Simulation summary

- LiFePb2O6 in R3: DFT-HSE06 DOS near EF (about ±0.4 eV) 0.092 states/eV per atom, degree of spin polarisation around EF -93.29 %, largest local magnetic moment (spin contribution) 0.987 μ_B
- Zr₂B in C2/m, monoclinic: DFT-r2SCAN bulk modulus B 127 GPa
- Zr2TiC3 in I4/mmm, neutral Ti vacancy, 30-atom cell: DFT-HSE06 DOS near EF (about ±0.4 eV) 0.235 states/eV per atom
- SnPbSi₈Ge₈C₂ in P1, triclinic: DFT-r2SCAN ΔHf 0.24 eV/atom
- LiNi2IO6 in R3, neutral Ni-on-I antisite, 40-atom cell, from the pure elements: SCAN+rVV10 (remark: doubtful: it includes the strain energy of another functional's geometry) energy of formation 0.78 eV
- ordered HfSn₀.₅Ge₀.₅O₄ in Pm, monoclinic, Ta substituting for Sn (TaSn), 1 in 4: DFT-PBEsol ΔE_sub -2.67 eV
- ZrWMo2S8 in P3m1, neutral S vacancy (site 8 of 8), 36-atom cell: rVV10 DOS near EF (about ±0.4 eV) 0.222 states/eV per atom
- CaZn₂AlSn in F222, orthorhombic: DFT-PBEsol (remark: doubtful: it relaxed to a cell whose proportions differ from the given one's by over 8%) bulk modulus B 63 GPa